Calculated properties

r²SCAN on HSE06 geometries run on 2H-aluminum nitride, B at the Al position next to Zr at the Al position, charge -1, spin 1, about Cs symmetry, nucleus: Zr with 5 N at 2.13 to 2.60 Å, part of the defect and with the most spin (remark: sensitive to the k-mesh) finished: net spin on the atom (in its Voronoi cell) = 0.939 electrons
DD-PBE0 on HSE06 geometries run on α-Al2O3 in R-3c, Hf on Al's site next to a vacancy of O, charge -1, spin 1, about C1 symmetry, nucleus: Hf with 5 O at 2.09 to 2.40 Å, part of the defect and with the most spin (remark: the ground state is unsure) finished: net spin on the atom (in its Voronoi cell) = 0.978 electrons
r²SCAN on HSE06 geometries run on monoclinic ZrO2 in P21/c, Ta on Zr's site next to Y on Zr's site, charge -1, spin 1/2, about C1 symmetry, nucleus: Ta with 7 O at 2.01 to 2.24 Å, part of the defect and with the most spin finished: net spin on the atom (in its Voronoi cell) = 0.586 electrons
HSE06 run on monoclinic hafnium oxide, F at the O position next to Y at the Hf position, charge -1, spin 1/2, on the O site with 3 Hf at a mean 2.08 Å, about C1 symmetry, nucleus: Hf with 7 O at 2.05 to 2.24 Å, 3.37 Å from the atom with the most spin finished: net spin on the atom (in its Voronoi cell) = 0.029 electrons, net s spin on the atom (in its PAW sphere) = 0.001 electrons, net d spin on the atom (in its PAW sphere) = 0.028 electrons
HSE06 run on wurtzite zinc oxide, Cr at the Zn position, charge +1, spin 3/2, about Cs symmetry, nucleus: Cr with 4 O at 1.88 to 1.92 Å, part of the defect and with the most spin finished: net spin on the atom (in its Voronoi cell) = 2.782 electrons, net s spin on the atom (in its PAW sphere) = 0.026 electrons, net p spin on the atom (in its PAW sphere) = 0.029 electrons, net d spin on the atom (in its PAW sphere) = 2.720 electrons
DD-PBE0 on HSE06 geometries run on 3C-silicon carbide in F-43m, no. 216, Mn at the Si position, 3C polytype, charge +1, spin 1, about Td symmetry, nucleus: Mn with 4 C at 1.92 Å, part of the defect and with the most spin (remark: may be spin-contaminated) finished: net spin on the atom (in its Voronoi cell) = 2.444 electrons
HSE06 run on zinc-blende gallium phosphide, missing P atom next to the H interstitial, charge +1, spin 1/2, about Cs symmetry, nucleus: Ga with 1 H at 1.60 Å and 3 P at 2.35 to 2.36 Å, 3.91 Å from the atom with the most spin (remark: this charge is never the stable one) finished: net spin on the atom (in its Voronoi cell) = 0.035 electrons, net s spin on the atom (in its PAW sphere) = 0.027 electrons, net p spin on the atom (in its PAW sphere) = 0.040 electrons, net d spin on the atom (in its PAW sphere) = 0.003 electrons
HSE06 run on diamond cubic silicon, substitutional Cl, charge 0, spin 1/2, about C1 symmetry, nucleus: Si with 4 Si at 2.35 to 2.36 Å, 3.65 Å from the atom with the most spin (remark: may be spin-contaminated) finished: net spin on the atom (in its Voronoi cell) = 0.028 electrons, net s spin on the atom (in its PAW sphere) = 0.004 electrons, net p spin on the atom (in its PAW sphere) = 0.006 electrons, net d spin on the atom (in its PAW sphere) = 0.002 electrons